First-principles data

Task: estimate the r2SCAN+rVV10 with HSE06 band edges result for the As self-interstitial in chalcopyrite In0.5Al0.5As (in the growth limit that most favours this defect) (remark: further charges may be stable).
Answer: defect formation energy E^f for a mid-gap Fermi level 3.16 eV